[r2SCAN+rVV10] 6-cation-layer free-standing (100) slab of C2/m θ-Al2O3, Miller indices referred to a 11.8 × 2.9 × 5.6 Å cell, 2×1 surface cell, 2 H2O adsorbed per 33 Å² cell on each surface (remark: this method missed its lab check): surface energy (mean of both faces, relative to the crystal and free H2O at 0 K) = 0.1 J/m², adsorption energy per H2O relative to the bare film (negative if favorable) = -0.885 eV
[one-shot HSE06 on r2SCAN+rVV10 orbitals and geometries] free-standing (01-11) film of 6 cation layers cut from hexagonal (P-3m1) La2O3, Miller indices referred to a 3.9 × 3.9 × 6.1 Å cell, 2×1 surface cell, 5 HF adsorbed per 55 Å² cell on each surface (remark: not checked against measurements): surface energy (mean of both faces, relative to the crystal and free HF at 0 K) = -1.9 J/m², energy relative to the bulk hexagonal (P-3m1) phase and free HF at 0 K = -549.9 meV per cation, adsorption energy per HF relative to the bare film (negative if favorable) = -1.780 eV
[HSE06 on r2SCAN+rVV10 geometries] a free-standing (112) film of 8 cation layers cut from tetragonal (P42/nmc) ZrO2, indexed on a 3.6 × 3.6 × 5.2 Å cell, at +1.5% biaxial strain, bare (remark: not checked against measurements; it may have no barrier to the lower form; only metastable): surface energy (mean of both faces, relative to the equally strained crystal) = 1.5 J/m², excess energy over the strain-free bulk monoclinic polymorph (P21/c) = 570.1 meV per cation, magnitude of the vacuum-level offset between the two faces = 0.00 eV
[HSE06 on r2SCAN+rVV10 geometries] a free-standing (-101) film of 7 cation layers cut from monoclinic (P21/c) HfO2, bare (remark: not checked against measurements): surface energy (mean of both faces) = 1.5 J/m², total energy relative to the bulk m-phase (P21/c) = 454.3 meV per cation, magnitude of the vacuum-level offset between the two faces = 0.00 eV